DFT results

At the optB86b-vdW level, indium substituting for aluminum (In$_{Al}$) in orthorhombic AlGa$_2$N$_2$As in #44 (1 of 5 replaced) (remark: doubtful: it includes the strain energy of another functional's geometry) shows a ΔE$_{sub}$ of 1.73 eV.
At the OFR2 level, copper substituting for zinc (Cu$_{Zn}$) (site 1 of 2) in monoclinic Zn$_2$Cd$_3$MgO$_6$ in #6 (1 of 4 replaced) (remark: doubtful: it includes the strain energy of another functional's geometry) shows a ΔE$_{sub}$ of 2.40 eV.
According to PET-OMat-S (machine-learned potential), iodine substituting for selenium (I$_{Se}$) (site 5 of 6) in monoclinic W$_3$TaS$_2$Se$_6$ in #6 (1 of 12 replaced) (remark: doubtful: it includes the strain energy of another functional's geometry) has a ΔE$_{sub}$ of 1.61 eV.
At the MS-B86bl level, antimony substituting for chromium (Sb$_{Cr}$) in cubic IrCr$_2$ in #227 (1 of 16 replaced) shows a ΔE$_{sub}$ of 2.35 eV.
According to MACE-MPA-0 (machine-learned potential), Re on the Sn site in LiNbO3-type zinc metastannate in R3c, no. 161 (1 in 8) has a ΔE$_{sub}$ of 1.72 eV.
At the DFT-HSE06 level, germanium substituting for sulfur (Ge$_{S}$) in rhombohedral gallium(II) sulfide in #166 (1 of 14 replaced) (remark: doubtful: it includes the strain energy of another functional's geometry) shows a ΔE$_{sub}$ of 3.17 eV.
According to r2SCAN+rVV10+SOC, cadmium substituting for mercury (Cd$_{Hg}$) in montroydite (mercuric oxide) in #62 (1 of 16 replaced) has a ΔE$_{sub}$ of -1.27 eV.
According to DFT-PBEsol, silver substituting for zinc (Ag$_{Zn}$) in hexagonal ZnLaSi in #187 (1 of 8 replaced) has a ΔE$_{sub}$ of 0.37 eV.
According to DFT-r2SCAN, cadmium substituting for aluminum (Cd$_{Al}$) in β-Mn-type Al$_2$Mo$_3$C (1 of 8 replaced) has a ΔE$_{sub}$ of 1.05 eV.
According to DFT (LDA), mercury substituting for cadmium (Hg$_{Cd}$) in double perovskite WCdBa$_2$O$_6$ in #225 (1 of 4 replaced) (remark: doubtful: it includes the strain energy of another functional's geometry) has a ΔE$_{sub}$ of 2.27 eV.
At the rev-vdW-DF2 level, Ir substituting for Nb in Ba2LaNbO6 in C2/m (1 in 4) (remark: doubtful: it includes the strain energy of another functional's geometry) shows a ΔE$_{sub}$ of 7.11 eV.
According to DFT-HSE06, phosphorus substituting for carbon (P$_{C}$) (3-fold site) in monoclinic Cr$_2$Y$_2$C$_3$ in #12 (1 of 12 replaced) has a ΔE$_{sub}$ of -0.77 eV.
According to optB88-vdW, Cr substituting for Nb in TiNb2Mo3 in P4/mmm (1 in 8) (remark: doubtful: it includes the strain energy of another functional's geometry) has a ΔE$_{sub}$ of 0.58 eV.
According to DFT (LDA), Br substituting for O (3-fold site) in Pb3O4 in Pbam (1 in 16) (remark: doubtful: it includes the strain energy of another functional's geometry) has a ΔE$_{sub}$ of 2.44 eV.
According to r2SCAN+D3(BJ)+SOC, Si substituting for As (site 1 of 2) in B5N3As2 in Cm (1 in 6) (remark: doubtful: it includes the strain energy of another functional's geometry) has a ΔE$_{sub}$ of -0.59 eV.
At the DFT-PBEsol level, phosphorus substituting for carbon (P$_{C}$) in orthorhombic BaNCOI in #62 (1 of 8 replaced) shows a ΔE$_{sub}$ of 1.08 eV.